Calculated properties

## KLiBaGeO4 [I-4]
r²SCAN, for its lowest face results
surface energy: 0.44 J/m²
ionisation energy of the face: 4.48 eV